Compound  Symmetry  System  Functional  Remark  Result
Co7 Ti1  Fm-3m  -  BLYP  doubtful  net spin moment 1.14 μB/atom
ordered ScAl0.5In0.5  Fm-3m  lattice parameters set to Sc2ZnIn values  HISS  -  calculated band gap 0.00 eV